First-principles data

An O atom (bonded to 2 In and 2 Zn at 1.93 to 2.28 Å) in InGaZnO$_{4}$ in a low-density amorphous state at 5.24 g/cm³ (pristine structure from quench run 3) was studied in r2SCAN with semicore states (remark: such values missed their lab check; a learned potential made the glass), where its ¹⁷O QCC (C_Q) equals -2.27 MHz.